Simulation summary

* the reaction Ir(EtCp)(cod)* + O* → Ir(cod)* + cyclo[C(CH2CH3)(O)CHCHCHCH]* on Ir(111) precovered with 5.0 O per nm², 1.61 nm² cell, cod: 1,5-cyclooctadiene: r2SCAN+rVV10//rev-vdW-DF2 (remark: the same calculation in rev-vdW-DF2 missed its lab check on clean surfaces' barriers; only an estimate, as no saddle converged; DFT didn't follow the whole path) E<sub>a</sub> relative to separately adsorbed reactants 1.93 eV
* the reaction ScCp2* + AlH(CH3)2Cl* → Sc(CH3)Cp2* + AlH(CH3)Cl* on Al/Sc-terminated Al3Sc(111): optB88-vdW//rev-vdW-DF2 (remark: the same calculation in rev-vdW-DF2 missed its lab check; only an estimate, as no saddle converged) E<sub>a</sub> relative to separately adsorbed reactants 1.09 eV
* Al(CH<sub>3</sub>)<sub>2</sub>* + WOCl<sub>4</sub>* → Al(CH<sub>3</sub>)<sub>2</sub>Cl* + WOCl<sub>3</sub>* on W(110): rev-vdW-DF2 (remark: this method missed its lab check; the saddle is only one stage's, and another may be higher; the barrier may be too low, as DFT didn't follow the whole path; DFT didn't follow the whole path; the top lies below the separated reactants or products) E<sub>a</sub> relative to separately adsorbed reactants -0.01 eV
* CH<sub>2</sub>CH* + O* -> CH<sub>2</sub>C* + OH* on Mo (111): r2SCAN+rVV10//rev-vdW-DF2 (remark: the same calculation in rev-vdW-DF2 missed its lab check) E<sub>a</sub> relative to separately adsorbed reactants 0.91 eV